Computed values

hydroxylated monoclinic HfO2(-111), with 2.3 terminal OH and 2.3 bridging OH per nm², F atom (bonded to N; one of 3 alike) of intact adsorbed NF3, coverage 0.76 per nm² / r2SCAN on r2SCAN+rVV10 geometries (remark: at best metastable, as a reacted form is lower) / initial-state Bader charge of F (no core hole) -0.28 e / initial-state F 1s CLS range over like atoms (max − min) 0.09 eV
a-InGaO (In:Ga = 3:1), O atom (bonded to 2 In and 1 Ga; 2.69 Å from the defect) at an O vacancy (charge +2; the missing O was bonded to 3 In and 1 Ga; nearest metals In at 2.4 Å, In at 2.4 Å, In at 2.7 Å, Ga at 3.0 Å and Ga at 3.5 Å) / LAK on r2SCAN geometries (remark: such values missed their lab check; a learned potential made the glass; includes a lasting rearrangement of the glass) / ¹⁷O C_Q 5.05 MHz
bulk GaN (P63mc) in which tin occupies 2.78% of the gallium positions (impurity density 1.2×10²¹ cm⁻³), periodic neutral impurities, r2SCAN lattice of the undoped host, spin-orbit coupling neglected / LAK on r2SCAN geometries (remark: not checked against measurements) / Fermi level relative to the conduction band minimum in the rigid-band model of the undoped host with the same number of electrons 1.299 eV / DOS(EF) of the pristine host under equivalent rigid-band electron doping 2e+21 per eV per cm³
SnS-structured SnS in the monolayer limit, -4% equibiaxial strain, uniform 180° polarization switching, no cell relaxation / DFT (r2SCAN) (remark: not checked against measurements) / FE switching barrier height 83.56 meV per 4-atom cell